Computed values

| formula | symmetry | theory | states at the Fermi level [per eV per atom] |
|---|---|---|---|
| La8Ir5Cu | I-4 | r2SCAN meta-GGA | 0.23 |
| NbGe2 (niobium digermanide) | #70 | r2SCAN meta-GGA | 0.34 |
| VIrAl2 | #225 | r2SCAN meta-GGA | 0.36 |
| Hf3Ru4Zn | #123 | r2SCAN meta-GGA | 0.41 |